{"formula": "In0.625Al0.375As/In0.875Ga0.125As0.625P0.375, pseudomorphic on AlAs0.4375Sb0.5625(001)", "xc": "HSE06 + spin-orbit coupling", "band offset CBM(In0.875Ga0.125As0.625P0.375) − CBM(In0.625Al0.375As) [eV]": -0.332, "band offset VBM(In0.625Al0.375As) − VBM(In0.875Ga0.125As0.625P0.375) [eV]": -0.057, "theoretical bandgap of In0.625Al0.375As [eV]": 1.104, "theoretical bandgap of In0.875Ga0.125As0.625P0.375 [eV]": 0.715}